When a sheet of GeBiSbTe4 (R3m) (2 layers) is calculated with rev-vdW-DF2 (remark: doubtful), the ionization energy is 4.84 eV.
We ran HSE06@PBE on the (010) surface of SnSiO4 (Pc) (10.7 Å film) and found that its ionization energy is 9.31 eV.
When a nanosheet of rhombohedral Sb2Se2Te (No. 160) (layer count 3) is calculated with r2SCAN+D3(BJ) (remark: doubtful), the ionization energy is 4.29 eV.
When the (10-10) wurtzite InP surface (No. 186) (10.8 Å thick film) is calculated with PBE, the ionization energy is 5.30 eV. In the lab, InP (F-43m) shows an ionisation energy of 5.7 eV (photoemission threshold).
We ran r²SCAN on the (110) alpha-Sn surface (No. 227) (slab thickness 11.8 Å, H-passivated) and found that its ionization energy is 4.60 eV.
When the (001) monoclinic ZrTiO4 surface (No. 13) (12.7 Å thick film) is calculated with PBE+U, the ionization energy is 5.88 eV.
We ran revPBE+D3 on the (11-20) rhombohedral Sr2Cl2BrI surface (No. 160) (9.6 Å thick film) and found that its ionization energy is 6.24 eV.
When the (0001) alpha-quartz SiO2 surface (No. 154) (7.3 Å thick film) is calculated with HSE06@PBE, the ionization energy is 9.88 eV. Experiment gives SiO2 (amorphous) an ionisation energy of 9.4 eV.